First-principles data

Ni<sub>2</sub>GeO<sub>4</sub> (I4<sub>1</sub>/amd), In atom occupying a Ge lattice site, substituted fraction x = 1/4
functional: SOGGA
net spin magnetic moment per cell: 15 Bohr magnetons
maximum atom-resolved spin moment: 1.508 Bohr magnetons

Ni<sub>8</sub>PtFeMn<sub>2</sub> (Cm)
functional: r²SCAN+rVV10
remark: doubtful: it includes the strain energy of another functional's geometry
heat of formation: -0.23 eV/atom

Mg3RhPd2Ga3 (P-62m), neutral Rh-on-Ga antisite, 27-atom cell, from the pure elements
functional: LDA
remark: doubtful: it includes the strain energy of another functional's geometry
E<sub>form</sub>: 1.04 eV

CaSrNF (R3m)
functional: PBEsol
lowest optical phonon frequency at Γ (imaginary shown as negative): 120.0 cm-1